With DFT-PBEsol, we obtain for N(O) (site 2 of 2) in Cu2YLaO4 (P-3m1) (1 in every 16 substituted) a total magnetic moment per cell of 1 μ_B and a largest single-site spin moment (m_max) of 0.291 μ_B.
Calculations on the (100) Al3Ga2Zn2 surface (C2/m) (17.1 Å thin film) with MACE-MPA-0 (machine-learned potential) yield a surface energy of 0.69 J m⁻².